amorphous InGaZnO4, O atom (bonded to 3 In and 1 Zn at 1.94 to 2.34 Å), sample 7, generated by quenching, no defect introduced; DFT (r2SCAN) (remark: such values missed their lab check; a learned potential made the glass; the sign means little, as η is near 1); ¹⁷O QCC (C_Q) -2.50 MHz; EFG asymmetry parameter η 0.95